Simulation summary

r2SCAN+rVV10 run on BiIn2Sb in P2/m, no. 10 finished: volume per atom = 36.6 Å³ per atom
DFT-r2SCAN run on CMn4Os2Zn2 in P4/mmm, no. 123 finished: formation energy = 0.00 eV per atom
DFT-r2SCAN run on Mg3HfO5 in Pc finished: formation energy = -3.21 eV per atom
r2SCAN+rVV10 run on PbSn3Te4 in Pm-3m, no. 221 finished: formation energy = -0.33 eV per atom
r2SCAN+rVV10 run on BiCu3O4 in Ibam, no. 72 finished: maximum local magnetic moment = 0.51 μ_B, J_s = 0.00 T, energetic preference for ferromagnetism over the lowest-lying alternative ordering = -74 meV per magnetic atom
DFT-r2SCAN run on B4Co4LaTh in P4/mmm, no. 123 finished: shear modulus μ = 98 GPa, Young modulus = 244 GPa
DFT-r2SCAN run on dimagnesium silicate in Pnma, no. 62 finished: D_calc = 3.64 g cm⁻³, energy above the convex hull of competing phases = 280 meV atom⁻¹, E_coh per atom = 5.58 eV per atom; vs experiment: density = 3.21 g/cm³ (olivine)
r2SCAN+rVV10 run on AsIr2O5 in C2/m, no. 12 finished: calculated minimum direct band gap = 0.31 eV
r2SCAN+rVV10 run on (100)-oriented S2Sb2SeTeTl2 surface in P-1, no. 2 finished: specific surface energy = 0.18 J m-2
G0W0@r2SCAN run on AsCaK8O24ReSrW4 in P1, no. 1, start: r²SCAN finished: smallest direct energy gap from single-shot GW with r²SCAN orbitals and eigenvalues = 6.13 eV, r2SCAN-based G0W0 direct–fundamental gap difference = 0.00 eV
DFT-r2SCAN run on As4Fe4Li3Mg in Pmm2, no. 25 finished: formation energy = -0.47 eV per atom
r2SCAN+rVV10 run on AgCu2P2 in R-3m, no. 166 finished: formation energy = 0.09 eV per atom
DFT-r2SCAN run on (011)-oriented C2CoHf4 surface in Cmcm, no. 63 finished: specific surface energy = 2.42 J m-2
r2SCAN+rVV10 run on CoMn3Sb5 in P6_3mc, no. 186 (remark: the magnetic order is undecided) finished: magnetization M = 0.00 μB per atom
DFT-r2SCAN run on Fe4AlGeO8 in P21 finished: volume per atom = 10.3 Å³ per atom
r2SCAN+rVV10 run on Al16As16Ca7Cd25S32 in R3m, no. 160 finished: magnetization M = 0.00 μB per atom
DFT-r2SCAN run on OZr3 in Cmmm, no. 65 finished: phonon-limited resistivity at 300 K along the most conductive direction (r2SCAN) = 16.84 micro-ohm cm, r2SCAN electrical resistivity anisotropy ratio (max/min) = 2.38, r2SCAN electron-phonon resistivity at 77 K in the Ziman approximation = 3.21 micro-ohm cm, temperature coefficient of resistivity (TCR) due to electron-phonon scattering at 300 K, calculated with r2SCAN = 0.379 % per K, Drude momentum relaxation time at T = 300 K calculated with r²SCAN = 13.2 fs, plasma energy ħω_p (r2SCAN) = 3.83 eV
r2SCAN+rVV10 run on MoTe in C2/m, no. 12 finished: volume per atom = 26.3 Å³ per atom
r2SCAN+rVV10 run on Cr2S5Y2 in R-3m, no. 166 (remark: the magnetic order is undecided) finished: magnetization M = 0.00 μB per atom
r2SCAN+rVV10 run on Cs10MoAs14O3SI2 in P1, (01-2) surface finished: specific surface energy = 0.18 J m-2
DFT-r2SCAN run on magnesium metaniobate in P3, no. 143 finished: shear modulus μ = 92 GPa, Young modulus = 229 GPa
DFT-r2SCAN run on Hf3TaSb4 in R3, (11-23) surface finished: specific surface energy = 1.17 J m-2
DFT-r2SCAN run on Ba2BeO5Sr2 in Immm, no. 71 finished: magnetization M = 0.00 μB per atom
DFT-r2SCAN run on (001)-oriented vanadyl molybdate surface in P4/n, no. 85 finished: E_vac − E_VBM = 6.51 eV
r2SCAN+U+rVV10 run on Bi2Fe2O5 in P3, no. 143 finished: D_calc = 8.23 g cm⁻³, energy above the convex hull of competing phases = 123 meV atom⁻¹
DFT-r2SCAN run on Ca9OSn3 in P4/mmm, no. 123 finished: magnetization M = 0.00 μB per atom
r2SCAN+U run on InMoO3 in Pnma finished: D_calc = 7.17 g cm⁻³, energy above the convex hull of competing phases = 71 meV atom⁻¹
DFT-r2SCAN run on Al4C2Ge in P-3m1, no. 164 finished: volume per atom = 13.7 Å³ per atom
DFT-r2SCAN run on ScCrCAs in P63mc finished: D_calc = 5.52 g cm⁻³, energy above the convex hull of competing phases = 250 meV atom⁻¹, E_coh per atom = 5.05 eV per atom, D(E_F) = 0.22 per eV per atom
r2SCANh run on Ba4Fe2Mn2O21Sm4Zn4 in P-4m2, no. 115 (remark: 4f moments left out) finished: maximum local magnetic moment = 3.69 μ_B, J_s = 0.00 T, energetic preference for ferromagnetism over the lowest-lying alternative ordering = -16 meV per magnetic atom
DFT-r2SCAN run on TiMo4Mn3 in R-3m finished: volume per atom = 14.5 Å³ per atom
r2SCANh run on CrTiMoO6 in P42nm finished: volume per atom = 10.4 Å³ per atom